First-principles data

We ran WC on K2MgZnF6 [Fm-3m, No. 225] (remark: doubtful) and found that its hole mass (harmonic mean over directions) is 4.664 m_e. We ran DFT (PBEsol) on Sc2In3Ga3N8 [P3m1, No. 156] and found that its hole mass (harmonic mean over directions) is 0.404 m_e, its shear modulus (Hill average) is 60.95 GPa, its Young's modulus (Hill average) is 161.4 GPa, its elastic constant C11 is 239.8 GPa and its elastic constant C12 is 109.8 GPa. When Mg2BN2I [C2/c, No. 15] is calculated with PBEsol+SOC (remark: doubtful), the hole mass (harmonic mean over directions) is 1.513 m_e. We ran TM on GeGaAsSe [P3m1, No. 156] and found that its hole mass (harmonic mean over directions) is 0.252 m_e. When Mg2ZnCdSn2O8 [Imm2, No. 44] is calculated with r²SCAN+D3(BJ)-ATM (remark: doubtful), the hole mass (harmonic mean over directions) is 1.832 m_e. We ran r2SCAN meta-GGA on Mg2CdZnTe4 [Pmm2] and found that its hole mass (harmonic mean over directions) is 0.338 m_e, its highest zone-centre vibration of the computed cell is 264.2 cm⁻¹ and its energy of mixing from Cd3ZnTe4 and Mg3ZnTe4 in the Pmm2 structure is 1.669 meV/atom. We ran r2SCAN meta-GGA on Zn6SeTe5 [R3] and found that its hole mass (harmonic mean over directions) is 0.284 m_e. When Cd4S3Te [Pm] is calculated with DFT (PBEsol), the hole mass (harmonic mean over directions) is 0.206 m_e, the shear modulus (Hill average) is 15.78 GPa, the Young's modulus (Hill average) is 43.16 GPa, the highest zone-centre vibration of the computed cell is 282.6 cm⁻¹, the Poisson's ratio (Hill average) is 0.367 and the longitudinal speed of sound in a polycrystal is 3.802 km/s. When Pb4HgS2Se3 [R3m] is calculated with r2SCAN meta-GGA (remark: doubtful), the hole mass (harmonic mean over directions) is 0.281 m_e. We ran r2SCAN meta-GGA on Be4ZnSe5 [R3m, No. 160] and found that its hole mass (harmonic mean over directions) is 0.473 m_e. When LuRhF6 [R-3, No. 148] is calculated with rev-vdW-DF2 (remark: doubtful), the hole mass (harmonic mean over directions) is 4.152 m_e. When K2Na2ThS4 [C2/m] is calculated with DFT (PBEsol) (remark: doubtful), the hole mass (harmonic mean over directions) is 3.196 m_e. We ran AM05 on RbLiMgO2 [C2/m, No. 12] (remark: doubtful) and found that its hole mass (harmonic mean over directions) is 3.206 m_e. We ran r²SCAN+D3(BJ)-ATM on Rb2AgRhH6 [P-3m1] and found that its hole mass (harmonic mean over directions) is 1.407 m_e. We ran DFT-LDA on Ba2CN2BrCl [Cm, No. 8] (remark: doubtful) and found that its hole mass (harmonic mean over directions) is 2.250 m_e. When Na3CuAgAuC6 [Cm, No. 8] is calculated with r2SCAN meta-GGA, the hole mass (harmonic mean over directions) is 1.140 m_e, the highest zone-centre vibration of the computed cell is 2020 cm⁻¹ and the energy of mixing from Na3Ag2AuC6 and Na3Cu2AuC6 in the C2/m structure is 0.706 meV/atom. When Ga2AlSbTe3 [Cm, No. 8] is calculated with r2SCAN meta-GGA, the hole mass (harmonic mean over directions) is 0.593 m_e. When LiTaRuSn [F-43m, No. 216] is calculated with r2SCAN meta-GGA, the hole mass (harmonic mean over directions) is 0.598 m_e. We ran r²SCAN+D3(BJ)-ATM on CsCaH2F [P4/mmm, No. 123] and found that its hole mass (harmonic mean over directions) is 0.764 m_e. When BaLaZnNbO6 [P1, No. 1] is calculated with DFT-LDA (remark: doubtful), the hole mass (harmonic mean over directions) is 0.907 m_e. When CaH4S2Br2 [C2/m, No. 12] is calculated with r2SCAN meta-GGA, the hole mass (harmonic mean over directions) is 1.291 m_e. When ordered Mg0.4Zn0.6O [R3m, No. 160] is calculated with r²SCAN+D3(BJ), the hole mass (harmonic mean over directions) is 0.891 m_e. When Mg2Ga2S3Te2 [P-3m1, No. 164] is calculated with r²SCAN+D3(BJ), the hole mass (harmonic mean over directions) is 0.291 m_e. When AlGaPBi [Cc, No. 9] is calculated with DFT (PBEsol), the hole mass (harmonic mean over directions) is 0.085 m_e, the shear modulus (Hill average) is 33.63 GPa, the Young's modulus (Hill average) is 85.14 GPa, the highest zone-centre vibration of the computed cell is 420.4 cm⁻¹, the energy of mixing from Al2PBi and Ga2PBi in the I-42d structure is 3.658 meV/atom and the Poisson's ratio (Hill average) is 0.266. When HfSn2C3 [P3m1, No. 156] is calculated with r2SCAN meta-GGA, the hole mass (harmonic mean over directions) is 0.477 m_e. When CuBSSe [I212121, No. 24] is calculated with r²SCAN+D4, the hole mass (harmonic mean over directions) is 0.640 m_e. We ran r²SCAN+D3(BJ)-ATM on ordered Sc0.625Al0.375N [P4mm, No. 99] and found that its hole mass (harmonic mean over directions) is 0.386 m_e. We ran r2SCAN meta-GGA on Ba3Sc2S6 [I4/mmm, No. 139] and found that its hole mass (harmonic mean over directions) is 0.649 m_e. When ordered Sn0.8Ge0.2Te [I4, No. 79] is calculated with r²SCAN+rVV10, the hole mass (harmonic mean over directions) is 0.124 m_e. When CdHgZn2Te3Se [Cm, No. 8] is calculated with r2SCAN meta-GGA, the hole mass (harmonic mean over directions) is 0.161 m_e, the highest zone-centre vibration of the computed cell is 181.9 cm⁻¹ and the energy of mixing from CdHgZn2Se4 and CdHgZn2Te4 in the P-42m structure is 12.61 meV/atom. When Fr2Li3I2Br3 [C2/m, No. 12] is calculated with r²SCAN+D3(BJ)-ATM, the hole mass (harmonic mean over directions) is 1.176 m_e. We ran DFT-LDA on Ba2HfPtO6 [Fm-3m, No. 225] (remark: doubtful) and found that its hole mass (harmonic mean over directions) is 1.813 m_e.